Computed values

Within LDA, the (100) surface of BaPdAlSi2 (space group I-4m2, tetragonal) (8.6-Å-thick slab) is found to have a density of states N(E) averaged over approximately EF ± 0.2 eV of 0.427 states/eV per atom.
Y2Pt2In3 (space group C2/m, monoclinic) was studied in v2-sregTM, where its density of states N(E) averaged over approximately EF ± 0.2 eV equals 0.702 states/eV per atom.
The (10-10) surface of Sr2Au3Al6 (space group P-62m, hexagonal) (20.6-Å-thick slab) was studied in HSE06, where its density of states N(E) averaged over approximately EF ± 0.2 eV equals 0.359 states/eV per atom.
Within LDA, Ti4Mo3 (space group Cm, monoclinic) is found to have a density of states N(E) averaged over approximately EF ± 0.2 eV of 1.190 states/eV per atom.
Within HSE06, the (11-20) surface of AgInSn (space group R3m, rhombohedral) (5.0-Å-thick slab) (remark: doubtful) is found to have a density of states N(E) averaged over approximately EF ± 0.2 eV of 0.409 states/eV per atom.
The (101) surface of Zr4NiGa (space group P4/mcc) (4.1 Å film) was studied in LDA, where its density of states N(E) averaged over approximately EF ± 0.2 eV equals 1.215 states/eV per atom.
Within r²SCAN, the (10-10) surface of Ti2TaC2N (space group P-3m1) (8.0 Å film) is found to have a density of states N(E) averaged over approximately EF ± 0.2 eV of 0.413 states/eV per atom.
Within r²SCAN+D3(BJ)-ATM, the (001) surface of Ti6C2O (space group P4_2/mnm, tetragonal) (4.6-Å-thick slab) is found to have a density of states N(E) averaged over approximately EF ± 0.2 eV of 0.965 states/eV per atom.
Within r²SCAN, a (010) film of Ti5In (about 12 Å thick, with Zr for the outermost Ti) is found to have a density of states N(E) averaged over approximately EF ± 0.2 eV of 1.009 states/eV per atom, a spin polarisation near the Fermi level of 0.46 % and a largest on-site spin moment of 0.258 Bohr magnetons.
The (11-20) surface of ordered InP0.6As0.4 (space group R-3m, rhombohedral) (3.9-Å-thick slab) was studied in BEEF-vdW, where its density of states N(E) averaged over approximately EF ± 0.2 eV equals 0.292 states/eV per atom.
Within r²SCAN, the (100) surface of V5Ir (space group Cmmm, orthorhombic) (6.4-Å-thick slab) is found to have a density of states N(E) averaged over approximately EF ± 0.2 eV of 0.969 states/eV per atom.
V2CS (space group R-3m, rhombohedral) was studied in LDA, where its density of states N(E) averaged over approximately EF ± 0.2 eV equals 0.592 states/eV per atom and its mean Fermi velocity ⟨vF⟩ equals 3.118 10⁵ m/s.